Simulation summary

IrPb₂ in Fm3̄m by r2SCAN -> cell volume per atom 24.3 Å^3/atom
Cd₄HgTe₂Se₃ in Cm, +3% biaxial strain in the (100) plane by Stillinger-Weber (force field) -> cell volume per atom 31.3 Å^3/atom
NbSnSe₄, 2D slab, +3% biaxial strain in its plane by r2SCAN -> density of states N(E) averaged over approximately EF ± 0.2 eV 0.481 states/eV per atom, energy difference ΔE with respect to the unstrained lattice 15.11 meV/atom, average in-plane stress σ2D (+ tensile, − compressive) 1.862 N/m
Co₃SiGe₂ in P3̄m1 by r2SCAN -> net spin moment 0.45 μB per atom
LaY4LuO9 in Cm by r2SCAN -> effective mass of electrons 1.11 m0
WPdNi₆ in P4/mmm by r2SCAN -> cell volume per atom 11.6 Å^3/atom
PtAlNi in P3m1 by N12 -> ΔEf -0.40 eV per atom
TaCo in P4/mmm, on the lattice of TaPd by PBEsol+DMFT -> maximum long-time d-shell magnetic moment in the paramagnetic phase 0.480 Bohr magnetons, largest instantaneous d-shell magnetic moment 1.574 Bohr magnetons, effective mass enhancement 1.639
WFe₂Ni in P4/mmm, +1.6% biaxial strain in the (001) plane, other dimensions held by r2SCAN -> mean in-plane normal stress in the tension-positive convention 8.060 GPa
Hg2SeTe in I-42m by Stillinger-Weber (force field) -> cell volume per atom 30.8 Å^3/atom
MgIn₂ZrN₄ in Pmm2 by vdW-DF3-opt1 (remark: doubtful: it includes the strain energy of another functional's geometry) -> ΔEf -0.70 eV per atom
Pt₃Cu₄ in R3m, at 3 GPa by r2SCAN -> relative change in volume ΔV/V0 -1.392 %
Fe9Co2Pt in P4/mmm by LDA -> C13 204.1 GPa, C33 306.1 GPa, C44 143.8 GPa, maximum spin magnetic moment on a single atom 2.541 Bohr magnetons, MAE (positive for easy axis) 0.122 meV/atom, Ku 1.761 MJ/m³
Ga2NSb in P3m1, at 5 GPa by PBEsol (remark: without LO-TO splitting) -> highest-frequency Γ mode without LO–TO splitting 582 cm⁻¹
Hf3TiC2S2 in P-3m1, P-3m1 order with 5% unlike pairs by r2SCAN -> density of states N(E) averaged over approximately EF ± 0.4 eV 0.222 states/eV per atom, energy relative to the ordered P3m1 structure 0.653 meV/atom
PtAu₅ in C2/m by r2SCAN -> ΔEf 0.01 eV per atom